Simulation summary

According to r2SCAN+SOC, a neutral carbon interstitial defect (C_i) in Ag6CaIn6 (C2/m, no. 12) (26-atom host supercell, chemical potentials taken from the elemental phases) (remark: doubtful: it includes the strain energy of another functional's geometry) has a defect formation energy of 3.32 eV.
At the GGA-PBEsol level, a (100) slab of S2SnSr (P2_1/m, no. 11) (4.2 Å thick layer) shows an electron affinity of 2.54 eV.
At the r2SCAN+SOC level, a (110) slab of HfN2Nb (Pbcm, no. 57) (8.0 Å thick layer) (remark: doubtful: it includes the strain energy of another functional's geometry) shows a surface energy of 2.52 J/m².
At the GGA-PBEsol level, the (110) surface of PdAuIn2 (Fm-3m) (7.0 Å film) shows a surface energy of 0.68 J/m².